| formula | space group | case | theory | remark | result |
|---|---|---|---|---|---|
| Mn2Fe2PdCo | P2/m | - | DFT-PBEsol | doubtful | density of states within about 0.2 eV of the Fermi energy 1.256 states/eV per atom; spin polarisation near the Fermi level -8.81 %; shear modulus (VRH average) 135.4 GPa; polycrystalline Young's modulus (Hill) 312.7 GPa; maximum spin magnetic moment on a single atom 1.283 Bohr magnetons; Voigt-Reuss-Hill Poisson ratio ν_VRH 0.155 |
| In4GaAsSb4 | Imm2 | at 6 GPa | DFT-r2SCAN | - | V/N 29 Å³ per atom |
| InGaBi2S2 | Cm | +2.25% [001]/[010] shear strain | SevenNet-0+D3(BJ) (machine-learned potential) | without LO-TO splitting | highest optical phonon frequency at Γ 278 cm⁻¹ |
| Cr2Te3Se | P21 | - | DFT-HSE06 | - | density of states within about 0.4 eV of the Fermi energy 0.221 states/eV per atom; spin polarisation near the Fermi level 62.23 %; maximum spin magnetic moment on a single atom 3.593 Bohr magnetons; enthalpy of mixing ΔH_mix from the Pa-3 end members CrSe2 and CrTe2 8.258 meV per atom |